Compound & Symmetry & Method & Result \\
\hline
K$_2$ZrMoN$_4$ & I$\bar{4}$ & r²SCAN & ρ 3.60 g/cm^3; energy relative to competing phases 19 meV per atom; atomisation energy per atom 4.94 eV atom⁻¹ \\
YbAg5 & F-43m & r²SCAN & ρ 10.03 g/cm^3; atomisation energy per atom 2.89 eV atom⁻¹; electronic density of states at the Fermi level N(E$_F$) 0.539 per eV per atom \\
Ni8Ga9 & P-3m1 & r²SCAN & ρ 8.62 g/cm^3; atomisation energy per atom 4.06 eV atom⁻¹; electronic density of states at the Fermi level N(E$_F$) 0.385 per eV per atom \\
BaNbO$_2$N & Pmc2$_1$ & r²SCAN & ρ 6.35 g/cm^3; energy relative to competing phases -49 meV per atom; atomisation energy per atom 6.33 eV atom⁻¹ \\
MgTiO$_2$ & R3m & r²SCAN & ρ 4.60 g/cm^3; energy relative to competing phases 111 meV per atom; atomisation energy per atom 5.80 eV atom⁻¹ \\
BeICl & Pbam & r2SCAN+rVV10 & ρ 3.15 g/cm^3; energy relative to competing phases 37 meV per atom; atomisation energy per atom 3.36 eV atom⁻¹ \\
chalcopyrite lithium aluminum ditelluride & - & r²SCAN & ρ 3.98 g/cm^3; energy relative to competing phases -57 meV per atom; atomisation energy per atom 3.28 eV atom⁻¹ \\
TaRuAs & F-43m & GGA-PBEsol & ρ 11.51 g/cm^3 \\
Ga$_2$GeTe & Pmc2$_1$ & r2SCAN+rVV10 & ρ 5.38 g/cm^3; energy relative to competing phases 16 meV per atom; atomisation energy per atom 3.36 eV atom⁻¹ \\
Ta$_2$VSi & I$\bar{4}$2m & r²SCAN & ρ 11.64 g/cm^3; atomisation energy per atom 6.70 eV atom⁻¹; electronic density of states at the Fermi level N(E$_F$) 0.30 per eV per atom \\
TaSe$_2$Cl$_2$ & C2/m & r2SCAN+rVV10 & ρ 5.86 g/cm^3; energy relative to competing phases 58 meV per atom; atomisation energy per atom 4.38 eV atom⁻¹ \\
ordered K$_{1.5}$Na$_{0.5}$AuAs & P2$_1$/m & r2SCAN+rVV10 & ρ 5.25 g/cm^3; energy relative to competing phases 15 meV per atom; atomisation energy per atom 2.78 eV atom⁻¹ \\